Simulation summary

| compound | symmetry | theory | static refractive index n(0) | high-frequency relative permittivity | refractive index at 589 nm | optical anisotropy Δn in the long-wavelength limit | birefringence at a wavelength of 589 nm | Abbe coefficient |
|---|---|---|---|---|---|---|---|---|
| LiZnI₃ | P1̄, no. 2 | r2SCAN+rVV10 shifted to the HSE06 gap | 1.95 | 3.81 | 2.01 | 0.057 | 0.065 | 23 |